DFT results

Within r²SCAN+rVV10, the reaction Ru(EtCp)2 → Ru(EtCp)* + EtCp* (Ru(EtCp)2 = bis(ethylcyclopentadienyl)ruthenium) at a full inhibitor layer of CF3COOH (bound by CF3COOH → C2O2F3* + ½ H2; 6.1 per nm²), less one molecule per cell, on clean Cu(111) surface (1.48 nm² cell) (remark: not checked against measurements; a surface atom is drawn up, over an unknown barrier; from a constrained structure, not a true saddle; the inhibitors move aside, over an unknown barrier) is found to have an apparent activation energy relative to the separated reactants of 3.57 eV and a ΔE‡ shift of the TS level by the inhibitor (inhibited − uninhibited, best site on each) of 3.70 eV.
Within DFT (r2SCAN), the H interstitial (H_i) in cubic C (Fd-3m) (net spin 1 μB at charge 0 and 0 μB at charge -1) (remark: such values missed their lab check) is found to have a PL FWHM (0 K, electron capture, initial charge 0) of 0.27 eV and an emission bandwidth at 0 K for hole capture by a center of charge -1 of 0.25 eV.
Mg2Cu (Fddd) (averaged over orientations, single crystal with fully diffuse surfaces, with a the shortest axis and c the longest) was studied in RPBE + a Boltzmann size-effect model (remark: not checked against measurements; its bulk resistivity comes from a calculation that missed its lab check), where its square-wire resistivity at 295 K and 5 nm linewidth equals 32.9 uOhm cm, its square-wire resistivity at 295 K and 10 nm linewidth equals 19.7 uOhm cm, its square-wire resistivity at 295 K and 20 nm linewidth equals 13.0 uOhm cm and its square-wire resistivity at 295 K and 50 nm linewidth equals 8.85 uOhm cm.
Within r²SCAN+rVV10//rev-vdW-DF2, Si-terminated NbSi2(10-12) with an adlayer of NH3 (1.53 nm² cell) (remark: not checked against measurements) is found to have an adsorption energy per adsorbate averaged over the adlayer, 0.7 per square nanometre, negative if bound of -0.98 eV.